{"compound": "scheelite-type lead molybdate", "system": "wavelength: 589", "method": "HSE06 with independent particles, at 589 nm", "refractive index n at 589 nm from the HSE06 band structure (below the direct band gap)": 2.29, "Δn at 589 nm (HSE06 bands, for hν < direct E_g)": 0.093}